First-principles data

When beta-palladium monohydride is calculated with PBEsol, the logarithmic average phonon frequency ω_log is 23.0 meV, the defect-free London length λ_L is 49 nm, the clean-limit coherence length is 8 nm, the superconducting gap anisotropy on the Fermi surface is 36 % and the electron–phonon coupling constant times mean square phonon energy is 1747 meV².